Computed values

bare Rh(111) surface, ordered monolayer of the phosphonic acid C8H19O3P (R-PO(OH)2 → RPO3H* + ½ H2, R = octyl) by optB88-vdW on rev-vdW-DF2 geometries (remark: this kind of calculation missed its lab check) → surface density that minimises the energy per adsorbed molecule (3.22, 4.02 and 4.6 compared) 4.02 molecules/nm²